First-principles data

| formula | symmetry | functional | HSE06 rms displacement of Sr along one axis at 298 K [Å] | average vibrational frequency of Sr (HSE06) [cm⁻¹] |
|---|---|---|---|---|
| Sr6CaZr(BO3)6 | R-3 | harmonic phonons in HSE06 (as a correction to r2SCAN's) | 0.096 | 127 |